Calculated properties

Zr2Ga in I4/mcm, (100) surface, 6.6 Å film by DFT (PBEsol) → calculated E_gap 0.00 eV [measured: bulk Zr2Ga (C16, I4/mcm): band gap 0 eV (a metal, no gap)]